## GaN, Li on the Ga site
r2SCAN, against HSE06's band edges results
ionisation energy of the defect's deepest level with respect to the closer band edge: 1.32 eV

## Na3BN2 (No. 14)
DFT-r2SCAN results
equilibrium crystal shape (ECS) elongation: 1.12
flatness of the equilibrium crystal shape: 1.1
percentage of total facet area from the dominant form in the equilibrium morphology: 31 %
area-weighted mean surface energy from the Wulff construction: 0.61 J m⁻²
5 nm particle formation energy: -0.597 eV/atom
sphericity Ψ of the equilibrium particle shape: 0.922

## LiRhTe2 (No. 164)
r2SCAN+rVV10 results
ΔE_f: -0.69 eV/atom

## RbYTe2 (No. 194), (10-12) surface plane
r2SCAN+rVV10 results
surface energy: 0.50 J m⁻²